Calculated properties

Crystal  Case  Functional  Remark  Result
TiN(111) with NH adsorbed at 100% of the lattice positions that the next N atoms would occupy  Ti atom (in C7H13N2Ti; bonded to 2 N and 5 C, and to N of the surface) of the adsorbed product of the step N-Ti(C5H5)(NMe2)2* + NH3 → N-Ti(C5H5)(NH2)(NMe2)* + HNMe2 (earlier: TiCp(NMe2)3 binds at N-H and loses NMe2 as HNMe2), adsorption density 1.08 nm⁻²  RPBE ΔSCF on r²SCAN+rVV10 geometries  its lab check passed, but had no case like this; an idealized termination; its calibration, in a metal, may not carry over; the product may have lower forms; less sure for a transition metal in a compound  Ti 2p3/2 core-level binding energy (CLBE, Fermi-level reference, aligned to one measured peak) 455.66 eV
fluorinated anatase TiO2 (101), terminal F density 5.2 nm⁻², bridging F density 5.2 nm⁻²  surface Ti atom (bonded to 2 F and 3 O, and to 2 O of the adsorbate; 1.0 Å below the adsorbate-free surface's top heavy atom) beside intact adsorbed acetylacetone (enol), adsorption density 0.86 nm⁻²  HSE06 ΔSCF on r²SCAN+rVV10 geometries  its lab check passed, but had no case like this; its calibration, in a metal, may not carry over; a bond of the surface opens; less sure, as electrons probably drifted into a level that the hole pulls down; functionals disagree widely; less sure for a transition metal in a compound  Ti 2p3/2 core ionization energy (relative to the vacuum level of the surface with no adsorbate, calibrated using one experimental peak) 466.38 eV
pristine (001) facet of C54-type TiSi2  surface Ti atom (bonded to 8 Si, and to Cl and P of the adsorbate; 0.1 Å above the adsorbate-free surface's top heavy atom) beside reacted PCl3 (split into P (on Si and Ti) and 3 × Cl (on Ti)), adsorption density 0.64 nm⁻²  RPBE ΔSCF on r²SCAN+rVV10 geometries  its lab check passed, but had no case like this; the thin slab distorts; the surface is metastable, as it has a lower form; its calibration, in a metal, may not carry over; other products may be lower  Ti 2p3/2 core-level binding energy (CLBE, Fermi-level reference, aligned to one measured peak) 454.29 eV